Simulation summary

HSE06 hybrid DFT gives Zn on Ga's site next to Zn on Ga's site in wurtzite GaN (P63mc) (in its lowest form at each charge) (remark: not checked against measurements) a change in formation energy at a hydrostatic volume change of -1.5% (charge -1, Fermi level at the valence band top) of 71 meV, a change in formation energy at a hydrostatic volume change of +1.5% (charge -1, Fermi level at the valence band top) of -74 meV, a change in formation energy at -2% biaxial strain in the (001) plane (charge -1, Fermi level at the valence band top) of -16 meV, a change in formation energy at +2% biaxial strain in the (001) plane (charge -1, Fermi level at the valence band top) of -191 meV, a change in formation energy at -1% strain under uniaxial stress along [100] in the most favourable orientation (charge -1, Fermi level at the valence band top) of -80 meV and a change in formation energy at +1% strain under uniaxial stress along [100] in the most favourable orientation (charge -1, Fermi level at the valence band top) of -64 meV. HSE06 hybrid DFT gives the Al_{Si}-Al_{Si} complex in 4H-SiC (#186) (lowest formation energy configuration for each q) (remark: the spin is unsure; not checked against measurements) a change in formation energy at a hydrostatic volume change of -1.5% (charge 0) of 158 meV, a change in formation energy at a hydrostatic volume change of +1.5% (charge 0) of -157 meV, a change in formation energy at -2% biaxial strain in the (001) plane (charge 0) of 196 meV, a change in formation energy at -1% strain under uniaxial stress along [100] in the most favourable orientation (charge 0) of 22 meV and a change in formation energy at +1% strain under uniaxial stress along [100] in the most favourable orientation (charge 0) of -64 meV. HSE06 hybrid DFT predicts that a vanadium dopant on an Al site in AlN (lowest formation energy configuration for each q) (remark: not checked against measurements) has a change in formation energy at a hydrostatic volume change of -1.5% (charge +1, Fermi level at the valence band top) of 30 meV, a change in formation energy at a hydrostatic volume change of +1.5% (charge +1, Fermi level at the valence band top) of -27 meV, a change in formation energy at -2% biaxial strain in the (001) plane (charge +1, Fermi level at the valence band top) of -76 meV, a change in formation energy at +2% biaxial strain in the (001) plane (charge +1, Fermi level at the valence band top) of 68 meV, a change in formation energy at -1% strain under uniaxial stress along [100] (charge +1, Fermi level at the valence band top) of -25 meV and a change in formation energy at +1% strain under uniaxial stress along [100] (charge +1, Fermi level at the valence band top) of 21 meV. HSE06 hybrid DFT predicts that Rh_{Zn} in ZnO (lowest formation energy configuration for each q) (remark: not checked against measurements) has a change in formation energy at a hydrostatic volume change of -1.5% (charge +2, Fermi level at the valence band top) of 138 meV, a change in formation energy at a hydrostatic volume change of +1.5% (charge +2, Fermi level at the valence band top) of -139 meV, a change in formation energy at -2% biaxial strain in the (001) plane (charge +2, Fermi level at the valence band top) of 343 meV, a change in formation energy at +2% biaxial strain in the (001) plane (charge +2, Fermi level at the valence band top) of -363 meV, a change in formation energy at -1% strain under uniaxial stress along [100] in the most favourable orientation (charge +2, Fermi level at the valence band top) of 57 meV and a change in formation energy at +1% strain under uniaxial stress along [100] in the most favourable orientation (charge +2, Fermi level at the valence band top) of -56 meV.